DFT results

| Formula | Symmetry | Theory | Remark | Result |
|---|---|---|---|---|
| Ga2AuPtSr | P4/nmm, no. 129 | r2SCAN | metallic, and in good metals electrons carry most of the heat | Pugh's ratio B/G 4.45; longitudinal acoustic velocity 3.48 km s⁻¹; shear wave velocity 1.45 km s⁻¹; mean sound speed 1.64 km s⁻¹; Debye temperature θD 178 K; κ_min 0.47 W m⁻¹ K⁻¹ |
| BiGaSr3 | C2/m, no. 12 | r2SCAN+rVV10 | - | ⟨V_Bader⟩(Sr) 26.7 Å^3; ⟨V_Bader⟩(Ga) 44.4 Å^3; ⟨V_Bader⟩(Bi) 60.5 Å^3 |
| BaMgP | P4/nmm | r2SCAN+rVV10 | - | Ba 5p electron count per atom (filled states) 6.0; centre of gravity of the occupied Ba 5p states with respect to the Fermi energy -14.86 eV; P 3p electron count per atom (filled states) 5.0; centre of gravity of the occupied P 3p states with respect to the Fermi energy -3.65 eV |
| GaRh4ZrMg2 | P4/mmm, no. 123 | r2SCAN | - | density of electronic states at εF 0.23 per eV per atom |